The reaction RuO4 → RuO3* + O* at a full inhibitor layer of 1,3-dimethylimidazol-2-ylidene (bound by IMe → C5H7N2* + ½ H2; 3.8 per nm²) on Ru(0001) (clean surface) (surface cell area 1.57 nm²) was studied in rev-vdW-DF2//r2SCAN+rVV10 (remark: not checked against measurements; from a constrained structure, not a true saddle; its electronic state is in doubt; the inhibitors move aside, over an unknown barrier; the top may be a constrained point on the way into the layer), where its saddle-point energy relative to the isolated reactants equals -1.82 eV and its ΔE_TS, inhibited minus uninhibited surface, each at its best site equals 2.72 eV. An O interstitial next to a Si dopant on a Zr site (O_i–Si_Zr) in monoclinic zirconium(IV) oxide [P2_1/c, No. 14] (lowest-energy configuration for each charge state) was studied in DD-r2SCAN (remark: not checked against measurements), where its relaxation volume in charge state +1 with the Fermi level at the valence band maximum equals -0.1 Å^3 and its ΔV_rel (q = +1, E_F = E_C) equals 0.2 Å^3. Within r2SCAN+rVV10//rev-vdW-DF2, SiH3CH2CHCH2 on (010)-oriented NiSi with a mixed Ni/Si terminating layer (crystal axes chosen so that b < a < c) (remark: the same calculation in rev-vdW-DF2 missed its lab check) is found to have an E_ad (negative = bound) of -3.19 eV and a formation energy E_f with respect to gaseous CH4, SiH4 and H2 of 0.21 eV. Within HSE06 on r2SCAN geometries, an In atom (neighbours O at 2.13, 2.16, 2.17, 2.23, 2.26 and 2.36 Å; nearest metal Zn at 3.14 Å; 3.94 Å from the defect) at an O vacancy (charge +1; the missing O was bonded to 2 Ga and 1 Zn; nearest metals Ga at 1.7 Å, Ga at 1.8 Å, Zn at 2.0 Å, In at 3.7 Å and Zn at 3.8 Å) in amorphous InGaZnO4 (a-InGaZnO4) (remark: not checked against measurements; a learned potential made the glass; this method's Ga and In couplings were 30 to 70% too small in two measured radicals; the isotropic part lacks core polarization; this form is never the stable one in HSE06) is found to have an A_iso(¹¹⁵In) of 260 MHz, a ¹¹⁵In hyperfine coupling tensor principal component (smallest in magnitude) of 250 MHz, a principal hyperfine parameter A_ii of ¹¹⁵In (second largest in magnitude) of 251 MHz and a ¹¹⁵In hyperfine coupling tensor principal component (largest in magnitude) of 277 MHz.